Relaxed structures from a DFT study of a Ge vacancy near the interface of Al2O3 on Ge(001)

They can include metastable forms and reference structures, such as a clean host or a free molecule. Learned potentials proposed many of the starting structures, and made any amorphous part.

A periodic cell (Al52Ge95H4O90, charge +3, net moment 1 μB), relaxed in r2SCAN:
241
Lattice="11.3521 0 0 0 11.3521 0 0.9681 0.4424 29.8057" pbc="T T T"
O 8.542 8.739 0.12
Ge 5.029 10.528 0.428
Ge 2.087 1.942 0.524
Ge 4.418 4.207 0.456
Ge 7.518 1.39 0.689
Ge 10.598 4.828 0.717
Ge 1.08 6.5 0.797
Ge 7.477 7.429 0.824
Ge 9.895 9.69 0.871
Ge 3.362 0.28 1.907
Ge 0.331 3.022 1.948
Ge 5.995 2.922 1.967
Ge 3.1 5.712 2.007
Ge 5.859 8.778 2.017
Ge 8.877 5.835 2.1
Ge 0.306 8.466 2.105
Ge 8.81 0.039 2.275
Ge 1.796 10.109 3.254
Ge 10.343 1.528 3.424
Ge 7.38 4.398 3.372
Ge 4.483 7.246 3.353
Ge 4.647 1.56 3.5
Ge 1.779 4.279 3.512
Ge 10.211 7.235 3.606
Ge 7.352 9.983 3.593
Ge 8.842 2.967 4.8
Ge 5.96 5.841 4.79
Ge 3.103 8.667 4.833
Ge 0.413 0.098 4.862
Ge 0.342 5.762 4.919
Ge 5.97 0.125 4.986
Ge 3.179 2.878 4.984
Ge 8.861 8.642 5.055
Ge 4.592 4.406 6.244
Ge 7.457 1.557 6.27
Ge 10.247 4.353 6.261
Ge 7.377 7.187 6.292
Ge 1.672 7.292 6.311
Ge 4.488 10.064 6.332
Ge 1.808 1.394 6.432
Ge 10.385 10.052 6.383
Ge 3.152 5.829 7.645
Ge 8.87 0.139 7.699
Ge 0.33 2.946 7.68
Ge 6.02 2.995 7.671
Ge 8.827 5.774 7.68
Ge 5.975 8.646 7.667
Ge 0.516 8.75 8.012
Ge 3.082 11.235 8.053
Ge 4.599 1.539 9.049
Ge 10.248 1.582 9.097
Ge 1.735 4.41 9.075
Ge 7.405 4.406 9.088
Ge 10.239 7.226 9.051
Ge 4.506 7.297 9.05
Ge 7.396 10.076 9.082
Ge 2.922 8.908 10.129
Ge 0.348 11.502 10.448
Ge 6.018 0.18 10.529
Ge 3.17 2.962 10.471
Ge 8.808 2.996 10.543
Ge 11.656 5.836 10.507
Ge 5.968 5.872 10.457
Ge 8.799 8.631 10.491
Ge 4.431 10.09 11.742
Ge 4.584 4.427 11.816
Ge 1.722 7.397 11.794
Ge 10.261 10.106 11.81
Ge 1.756 1.524 11.911
Ge 10.275 4.375 11.913
Ge 7.348 7.24 11.923
Ge 7.435 1.582 11.982
Ge 3.17 5.868 13.166
Ge 5.815 8.683 13.235
Ge 5.948 3.054 13.314
Ge 8.857 5.822 13.298
Ge 11.625 8.769 13.295
Ge 11.613 2.903 13.375
Ge 3.163 11.461 13.359
Ge 8.931 11.515 13.358
Ge 7.335 10.086 14.544
Ge 1.826 4.372 14.579
Ge 4.653 1.507 14.725
Ge 7.503 4.346 14.727
Ge 4.463 7.231 14.717
Ge 10.211 7.335 14.668
Ge 1.643 10.156 14.834
Ge 10.261 1.564 14.967
Ge 11.758 5.888 15.814
Ge 6.421 0.437 15.981
Ge 6.285 6.073 15.99
Ge 8.551 8.594 16.007
Ge 3.113 2.84 16.084
Ge 2.739 8.359 16.176
Ge 7.761 2.498 16.441
Ge 0.628 0.468 16.601
O 7.486 7.247 16.634
O 1.481 7.061 16.82
H 11.038 5.167 16.965
O 1.753 1.953 17.061
O 9.055 9.551 17.345
O 6.31 3.145 17.36
H 5.941 11.522 17.401
O 3.549 9.154 17.454
O 3.567 3.584 17.628
O 5.778 5.866 17.705
O 8.656 2.318 18.03
O 11.715 11.021 18.084
O 6.434 9.143 18.168
Al 5.202 4.26 18.407
Al 1.808 3.182 18.579
Al 0.972 6.762 18.604
Al 6.562 7.362 18.582
Al 4.746 9.178 18.69
O 1.671 5.096 18.802
Al 7.01 2.402 19.014
O 11.376 3.069 18.964
Al 8.338 9.378 18.975
O 5.766 1.234 19.165
O 1.264 8.343 19.161
O 10.728 6.213 19.323
O 8.121 7.586 19.375
Al 11.686 9.783 19.399
Al 9.844 2.219 19.544
O 5.023 7.679 19.577
O 6.552 3.951 19.705
O 4.332 4.799 19.831
O 10.046 9.164 19.804
O 4.423 10.395 19.922
Al 11.162 4.586 20.041
O 7.682 10.649 20.036
O 2.467 3.017 20.218
Al 5.995 11.276 20.217
O 8.083 1.894 20.349
Al 2.679 4.935 20.35
Al 9.764 7.44 20.33
O 10.233 0.689 20.539
O 9.74 3.734 20.681
O 1.331 10.699 20.695
Al 5.596 4.425 21.145
O 2.928 6.584 21.09
Al 3.069 10.478 21.096
O 1.03 4.976 21.28
Al 4.504 7.501 21.281
Al 8.509 11.65 21.356
Al 8.398 3.11 21.631
Al 11.584 0.44 21.655
O 5.636 6.124 21.693
O 11.143 7.389 21.713
O 8.754 6.97 21.811
Al 2.694 2.387 21.869
Al 1.372 6.624 21.938
O 3.426 0.654 22.016
O 3.49 8.993 22.005
O 6.247 11.534 21.98
O 4.539 3.295 22.054
O 6.217 8.508 22.108
O 0.933 1.897 22.314
O 7.232 4.193 22.338
Al 7.052 6.975 22.288
O 8.802 1.654 22.576
O 8.472 10.327 22.678
Al 4.89 0.605 23.061
Al 10.017 7.094 23.057
Al 6.738 9.856 23.121
O 11.239 10.876 23.151
O 2.547 3.248 23.491
O 1.693 6.711 23.599
Al 4.269 3.458 23.807
Al 3.836 9.063 23.758
O 5.095 10.379 23.867
Al 0.871 2.684 24.047
O 7.379 6.427 23.954
Al 9.73 10.236 23.977
Al 7.097 4.569 24.106
O 10.366 5.776 24.236
O 9.98 8.443 24.184
O 4.809 1.831 24.315
Al 8.847 1.82 24.29
O 10.271 2.882 24.442
O 4.431 7.597 24.382
O 5.291 4.763 24.519
Al 1.027 10.888 24.544
O 7.357 2.744 24.596
O 2.568 9.995 24.646
Al 12.114 5.91 24.73
O 7.122 9.113 24.844
O 1.295 1.21 25.037
O 9.004 11.558 25.01
O 0.854 4.225 25.192
Al 9.923 4.391 25.408
Al 4.902 6.335 25.424
Al 7.638 7.458 25.369
O 11.207 10.049 25.589
O 8.141 4.702 25.688
Al 10.72 8.236 25.944
Al 5.146 1.47 26.056
O 12.016 6.952 26.163
O 6.554 11.733 26.204
Al 6.403 9.971 26.277
Al 7.28 3.236 26.351
O 9.039 7.621 26.412
Al 3.23 10.118 26.366
O 3.707 0.551 26.455
O 6.335 6.88 26.474
O 2.762 3.059 26.628
Al 2.104 1.411 26.717
O 3.782 5.854 26.711
Al 8.374 11.674 26.747
O 5.609 2.997 26.834
O 8.472 2.142 26.982
Al 0.921 3.816 26.964
O 2.756 8.48 26.987
O 4.87 9.587 26.989
O 10.449 4.032 27.069
O 1.684 10.948 27.238
Al 2.162 6.792 27.268
O 7.896 9.955 27.339
Al 11.252 10.559 27.424
O 11.941 2.14 27.49
Al 3.517 4.291 27.563
O 9.973 11.732 27.587
O 10.699 8.896 27.67
Al 10.142 2.258 27.762
O 1.814 5.042 27.881
Al 8.967 8.652 27.919
Al 6.397 6.818 28.273
Al 3.9 8.607 28.438
O 6.276 5.174 28.878
O 8.005 7.459 28.909
H 5.578 10.502 28.865
O 2.611 1.344 29.018
O 2.576 7.289 28.987
Al 2.138 11.023 28.994
O 5.255 7.767 29.098
H 10.977 4.979 29.156
O 11.768 10.787 29.323
O 3.999 3.733 29.368
O 9.656 2.56 29.468
O 3.298 9.903 29.479
O 7.349 0.704 29.728

A periodic cell (Al52Ge95H4O90, charge +4), relaxed in r2SCAN:
241
Lattice="11.3521 0 0 0 11.3521 0 0.9681 0.4424 29.8057" pbc="T T T"
O 8.543 8.73 0.106
Ge 5.029 10.531 0.441
Ge 2.084 1.939 0.51
Ge 4.407 4.215 0.453
Ge 7.5 1.402 0.684
Ge 10.579 4.836 0.711
Ge 1.056 6.52 0.787
Ge 7.469 7.43 0.826
Ge 9.881 9.703 0.864
Ge 3.352 0.283 1.907
Ge 0.316 3.024 1.93
Ge 5.983 2.93 1.98
Ge 3.089 5.742 2.001
Ge 5.865 8.788 2.032
Ge 8.862 5.839 2.105
Ge 0.284 8.481 2.114
Ge 8.783 0.046 2.277
Ge 1.777 10.122 3.259
Ge 10.314 1.541 3.418
Ge 7.359 4.414 3.384
Ge 4.473 7.266 3.363
Ge 4.623 1.569 3.506
Ge 1.758 4.308 3.482
Ge 10.19 7.244 3.612
Ge 7.333 9.999 3.632
Ge 8.812 2.97 4.807
Ge 5.943 5.858 4.807
Ge 3.082 8.682 4.843
Ge 0.395 0.123 4.859
Ge 0.308 5.76 4.919
Ge 5.912 0.122 5.027
Ge 3.161 2.924 4.955
Ge 8.858 8.653 5.086
Ge 4.583 4.406 6.249
Ge 7.429 1.556 6.282
Ge 10.199 4.377 6.266
Ge 1.691 7.249 6.297
Ge 7.332 7.227 6.318
Ge 1.757 1.5 6.374
Ge 4.374 10.101 6.41
Ge 10.408 10.069 6.425
Ge 8.856 0.148 7.717
Ge 0.276 2.98 7.679
Ge 5.986 2.984 7.688
Ge 3.136 5.792 7.656
Ge 8.786 5.795 7.688
Ge 5.9 8.667 7.71
Ge 0.539 8.653 8.02
Ge 2.885 11.383 8.054
Ge 4.529 1.552 9.063
Ge 10.25 1.579 9.114
Ge 1.699 4.403 9.1
Ge 7.391 4.391 9.092
Ge 4.476 7.238 9.082
Ge 10.205 7.209 9.098
Ge 7.36 10.091 9.086
Ge 2.804 8.685 10.226
Ge 0.472 11.479 10.335
Ge 5.95 0.175 10.526
Ge 3.115 2.956 10.516
Ge 8.786 2.978 10.546
Ge 5.95 5.821 10.484
Ge 11.598 5.786 10.544
Ge 8.772 8.657 10.49
Ge 4.331 10.063 11.692
Ge 10.284 10.14 11.735
Ge 4.559 4.383 11.858
Ge 7.314 7.247 11.901
Ge 1.636 7.286 11.911
Ge 1.68 1.532 11.952
Ge 7.389 1.59 11.984
Ge 10.215 4.344 11.957
Ge 3.129 5.786 13.215
Ge 5.718 8.648 13.186
Ge 8.795 5.837 13.289
Ge 11.543 8.776 13.299
Ge 3.118 11.442 13.341
Ge 8.935 11.547 13.316
Ge 5.954 3.045 13.398
Ge 11.517 2.866 13.451
Ge 7.296 10.051 14.437
Ge 1.766 4.326 14.62
Ge 4.377 7.218 14.71
Ge 10.149 7.313 14.679
Ge 4.625 1.428 14.765
Ge 7.446 4.477 14.797
Ge 1.57 10.178 14.806
Ge 10.127 1.55 15.082
Ge 11.697 5.864 15.837
Ge 6.592 0.499 15.899
Ge 6.199 6.2 16.037
Ge 8.518 8.654 15.978
Ge 3.104 2.814 16.089
Ge 2.639 8.361 16.061
Ge 7.977 2.626 16.389
Ge 0.611 0.434 16.582
O 7.214 7.572 16.705
O 1.416 7.063 16.811
H 10.975 5.148 16.988
O 1.762 1.927 17.08
O 3.512 9.174 17.294
O 9.036 9.665 17.28
O 6.399 3.134 17.354
O 3.644 3.502 17.644
O 5.813 5.921 17.761
O 8.753 2.375 18.035
O 11.816 10.931 18.063
Al 5.25 4.302 18.393
O 6.2 9.472 18.459
H 5.104 1.151 18.578
Al 1.831 3.153 18.588
Al 1.07 6.744 18.61
Al 6.551 7.613 18.593
Al 4.45 9.16 18.705
O 1.736 5.071 18.784
O 6 0.973 18.881
Al 7.12 2.417 18.927
O 11.411 3.065 18.991
Al 8.721 9.435 18.99
O 1.503 8.299 19.196
O 10.803 6.211 19.321
O 8.175 7.734 19.314
Al 11.908 9.743 19.391
Al 9.888 2.208 19.572
O 4.944 7.697 19.552
O 6.51 3.847 19.71
O 4.356 4.806 19.817
O 10.288 9.084 19.766
O 4.281 10.486 19.84
Al 6.147 10.81 19.908
O 7.93 10.64 19.958
Al 11.183 4.568 20.051
O 2.514 2.982 20.216
O 8.07 1.891 20.315
Al 9.855 7.404 20.343
Al 2.71 4.901 20.351
O 10.246 0.719 20.557
O 9.737 3.741 20.677
O 1.365 10.702 20.724
Al 5.597 4.414 21.142
O 2.951 6.539 21.12
Al 3.089 10.51 21.14
O 1.059 4.935 21.276
Al 4.499 7.473 21.279
Al 8.373 0.322 21.386
Al 8.382 3.111 21.606
Al 11.58 0.44 21.657
O 5.659 6.12 21.653
O 11.179 7.345 21.738
O 6.306 11.496 21.671
O 8.791 6.936 21.761
Al 2.708 2.372 21.888
O 3.471 0.672 22.015
O 4.549 3.284 22.039
Al 1.402 6.568 21.968
O 6.294 8.483 22.045
O 3.543 8.994 21.984
O 0.955 1.886 22.322
O 7.23 4.206 22.316
Al 7.09 6.931 22.254
O 8.738 1.664 22.572
O 8.465 10.327 22.702
Al 5.04 0.621 22.886
Al 10.02 7.067 23.064
O 11.262 10.863 23.148
Al 6.802 9.745 23.158
O 2.582 3.223 23.512
O 1.744 6.659 23.62
Al 3.903 9.096 23.736
O 5.195 10.402 23.737
Al 4.31 3.425 23.803
O 7.436 6.416 23.924
Al 9.761 10.231 23.978
Al 0.894 2.669 24.058
Al 7.119 4.563 24.101
O 4.912 1.79 24.223
O 10.385 5.759 24.234
O 9.982 8.431 24.175
Al 8.865 1.816 24.286
O 4.495 7.619 24.347
O 10.289 2.87 24.422
O 5.311 4.765 24.492
Al 1.061 10.878 24.538
O 7.389 2.757 24.587
O 2.623 10.002 24.622
Al 12.131 5.89 24.744
O 7.134 9.059 24.863
O 1.307 1.197 25.046
O 9.038 11.554 25.002
O 0.858 4.205 25.197
Al 9.944 4.372 25.406
Al 4.904 6.336 25.404
Al 7.669 7.405 25.382
O 11.238 10.03 25.576
O 8.16 4.708 25.687
Al 10.735 8.227 25.945
Al 5.188 1.435 25.985
O 12.025 6.946 26.16
O 6.589 11.698 26.173
Al 7.298 3.233 26.347
Al 6.441 9.942 26.299
O 3.732 0.552 26.41
O 9.064 7.602 26.422
Al 3.253 10.117 26.359
O 6.346 6.847 26.463
O 2.767 3.058 26.63
Al 2.131 1.404 26.724
O 3.778 5.853 26.685
Al 8.399 11.663 26.737
O 5.624 2.965 26.778
O 8.489 2.13 26.967
Al 0.932 3.801 26.972
O 2.775 8.475 26.971
O 4.89 9.58 26.977
O 10.459 4.014 27.069
O 1.712 10.939 27.234
Al 2.167 6.792 27.261
O 7.929 9.942 27.343
Al 11.276 10.553 27.418
O 11.957 2.127 27.5
Al 3.513 4.297 27.558
O 9.993 11.722 27.578
O 10.722 8.892 27.665
Al 10.156 2.244 27.764
O 1.817 5.044 27.879
Al 8.995 8.639 27.935
Al 6.407 6.797 28.266
Al 3.907 8.598 28.432
O 6.273 5.154 28.869
O 8.008 7.447 28.91
H 5.592 10.477 28.884
O 2.64 1.332 28.999
O 2.568 7.294 28.98
Al 2.152 11.013 28.997
H 10.957 5 29.146
O 5.258 7.745 29.079
O 11.779 10.786 29.323
O 3.997 3.735 29.361
O 9.653 2.551 29.465
O 3.313 9.892 29.475
O 7.334 0.717 29.722

A periodic cell (Al52Ge95H4O90, charge -3, net moment 1 μB), relaxed in r2SCAN:
241
Lattice="11.3521 0 0 0 11.3521 0 0.9681 0.4424 29.8057" pbc="T T T"
O 8.516 8.765 0.072
Ge 2.063 1.959 0.52
Ge 4.402 4.239 0.487
Ge 5.04 10.57 0.475
Ge 7.489 1.421 0.725
Ge 10.6 4.891 0.776
Ge 1.079 6.556 0.842
Ge 7.463 7.458 0.853
Ge 9.879 9.716 0.898
Ge 3.347 0.315 1.909
Ge 5.982 2.944 1.942
Ge 0.302 3.027 1.936
Ge 3.085 5.738 1.985
Ge 5.853 8.806 2.039
Ge 8.855 5.872 2.135
Ge 0.241 8.483 2.113
Ge 8.778 0.066 2.235
Ge 1.762 10.13 3.273
Ge 10.301 1.55 3.424
Ge 7.346 4.418 3.4
Ge 4.467 7.258 3.375
Ge 4.641 1.592 3.518
Ge 1.764 4.299 3.487
Ge 7.37 9.993 3.61
Ge 10.195 7.232 3.674
Ge 0.331 0.098 4.839
Ge 8.824 2.985 4.816
Ge 5.951 5.869 4.822
Ge 3.033 8.631 4.829
Ge 3.161 2.936 4.936
Ge 0.379 5.79 4.931
Ge 5.976 0.116 4.95
Ge 8.856 8.695 5.073
Ge 1.752 1.48 6.315
Ge 7.441 1.549 6.286
Ge 4.55 4.44 6.269
Ge 10.231 4.395 6.277
Ge 7.397 7.198 6.336
Ge 4.479 10.049 6.272
Ge 1.482 7.441 6.426
Ge 10.495 9.929 6.456
Ge 3.069 5.886 7.64
Ge 0.289 2.942 7.672
Ge 5.978 2.987 7.69
Ge 5.937 8.645 7.68
Ge 8.905 11.443 7.676
Ge 8.911 5.864 7.757
Ge 3.027 11.329 7.79
Ge 1.346 9.718 8.779
Ge 10.519 7.491 8.866
Ge 4.534 1.494 9.052
Ge 10.253 1.535 9.131
Ge 1.708 4.401 9.091
Ge 7.436 4.4 9.065
Ge 4.511 7.239 9.096
Ge 7.411 10.049 9.093
Ge 5.999 5.827 10.447
Ge 8.86 8.563 10.434
Ge 3.004 8.685 10.384
Ge 0.386 11.395 10.392
Ge 3.11 2.911 10.485
Ge 8.798 2.957 10.508
Ge 11.601 5.859 10.456
Ge 5.996 11.493 10.513
Ge 4.584 4.372 11.796
Ge 4.471 10.044 11.806
Ge 10.238 10.084 11.803
Ge 1.685 1.468 11.935
Ge 10.234 4.371 11.888
Ge 1.714 7.245 11.908
Ge 7.378 7.221 11.921
Ge 7.433 1.543 11.984
Ge 3.178 5.758 13.209
Ge 5.862 8.668 13.249
Ge 11.552 2.857 13.342
Ge 5.958 3.032 13.312
Ge 8.799 5.745 13.323
Ge 11.621 8.734 13.294
Ge 8.923 11.417 13.341
Ge 3.164 11.423 13.365
Ge 1.753 4.301 14.56
Ge 7.315 10.08 14.617
Ge 4.671 1.485 14.732
Ge 4.509 7.17 14.7
Ge 10.183 7.293 14.653
Ge 7.488 4.249 14.834
Ge 1.686 10.083 14.866
Ge 10.279 1.435 14.976
Ge 11.752 5.871 15.808
Ge 6.528 0.572 15.988
Ge 3.002 2.749 16.001
Ge 6.28 6.026 15.963
Ge 8.55 8.551 16.018
Ge 2.811 8.306 16.127
Ge 8.335 2.321 16.178
Ge 0.63 0.322 16.539
O 7.473 7.195 16.701
O 1.489 7.034 16.829
H 11.051 5.161 16.986
O 1.739 1.844 17.07
O 9.087 9.467 17.386
H 6.094 11.604 17.409
O 6.186 3.292 17.522
O 3.385 3.624 17.534
O 3.549 9.104 17.472
O 5.628 5.929 17.668
O 8.723 2.429 17.948
O 11.685 10.959 18.088
Al 4.961 4.301 18.175
O 6.449 9.139 18.17
Al 1.808 3.135 18.54
Al 6.568 7.342 18.512
Al 0.984 6.737 18.582
Al 4.762 9.169 18.677
O 1.708 5.096 18.835
Al 6.994 2.481 18.891
O 11.411 3.049 18.968
Al 8.324 9.338 18.982
O 1.259 8.292 19.222
O 5.753 1.314 19.255
O 10.741 6.182 19.333
O 8.106 7.546 19.388
Al 11.683 9.748 19.391
Al 9.856 2.202 19.502
O 5.04 7.682 19.585
O 4.448 4.689 19.793
O 10.046 9.129 19.84
O 4.443 10.395 19.911
Al 11.172 4.551 20.048
O 8.179 1.76 20.142
O 6.921 3.828 20.099
O 7.67 10.595 20.056
O 2.509 2.986 20.192
Al 6.013 11.302 20.205
Al 2.748 4.881 20.326
Al 9.762 7.402 20.324
O 10.297 0.668 20.562
O 9.73 3.712 20.635
O 1.363 10.67 20.696
O 2.981 6.517 21.098
Al 3.099 10.469 21.084
Al 5.653 4.417 21.166
Al 8.559 0.327 21.284
Al 8.165 3.201 21.349
O 1.065 4.913 21.284
Al 4.532 7.5 21.279
Al 11.638 0.421 21.654
O 5.633 6.119 21.695
O 11.165 7.331 21.725
O 8.761 6.969 21.824
Al 2.712 2.395 21.868
Al 1.398 6.558 21.923
O 3.43 0.652 22.016
O 3.504 8.981 22.006
O 6.214 11.491 21.986
O 4.527 3.338 22.067
O 6.236 8.486 22.131
O 0.965 1.889 22.314
Al 7.061 6.938 22.309
O 8.607 1.752 22.447
O 7.273 4.285 22.454
O 8.498 10.364 22.657
Al 4.883 0.592 23.068
Al 10.024 7.096 23.06
Al 6.752 9.879 23.087
O 11.268 10.892 23.161
O 2.554 3.248 23.503
O 1.717 6.66 23.587
Al 4.275 3.477 23.824
Al 3.838 9.066 23.769
O 5.09 10.373 23.873
Al 0.872 2.684 24.045
O 7.378 6.463 23.995
Al 9.74 10.266 23.968
Al 8.799 1.867 24.15
Al 7.105 4.595 24.168
O 10.363 5.785 24.242
O 9.991 8.463 24.168
O 4.814 1.838 24.302
O 10.261 2.879 24.375
O 4.417 7.594 24.389
O 7.347 2.757 24.635
O 5.281 4.783 24.554
O 2.567 10.015 24.643
Al 1.03 10.919 24.579
Al 12.108 5.917 24.734
O 7.138 9.15 24.833
O 9.006 11.627 24.947
O 1.299 1.239 25.065
O 0.832 4.225 25.181
Al 9.923 4.37 25.38
Al 7.631 7.504 25.391
Al 4.891 6.354 25.458
O 11.188 10.073 25.586
O 8.153 4.708 25.715
Al 10.702 8.266 25.947
Al 5.163 1.483 26.05
O 12.005 6.987 26.138
O 6.567 0.396 26.167
Al 6.417 9.995 26.278
O 3.713 0.582 26.442
Al 7.294 3.236 26.383
O 9.035 7.664 26.422
Al 3.237 10.146 26.374
O 6.332 6.902 26.48
O 2.75 3.103 26.648
O 3.759 5.883 26.729
Al 8.392 11.709 26.709
Al 2.123 1.444 26.792
O 5.626 2.99 26.829
O 4.872 9.6 26.936
O 8.464 2.15 27.028
Al 0.896 3.829 26.964
O 10.433 4.026 27.039
O 2.748 8.502 26.96
O 1.687 10.967 27.226
Al 2.128 6.833 27.285
O 7.923 9.986 27.312
O 11.934 2.166 27.515
Al 11.263 10.573 27.454
O 9.99 11.75 27.539
Al 3.456 4.347 27.62
O 10.715 8.907 27.663
Al 10.13 2.268 27.802
O 1.757 5.089 27.851
Al 8.98 8.693 27.979
Al 6.399 6.827 28.292
Al 3.862 8.602 28.442
O 6.252 5.186 28.871
O 7.993 7.477 28.905
H 5.583 10.5 28.929
O 2.626 1.361 28.958
O 2.533 7.325 28.981
Al 2.126 11.047 29.009
O 5.235 7.785 29.058
H 10.999 5.081 29.199
O 3.954 3.781 29.349
O 11.759 10.807 29.308
O 3.293 9.925 29.433
O 9.65 2.568 29.479
O 7.333 0.746 29.692
